DFT results

Formula & Case & Theory & Ni-N bond length (central atom to ligand) [Å] & IAO partial charge of the central Ni atom [e] & Bader partial charge on the central nickel atom [e] \\
\hline
gaseous Ni(Me-amd)2 & Me-amd: N,N'-dimethylacetamidinate & PBE0-D3(BJ) & 1.902 & 0.88 & 0.95 \\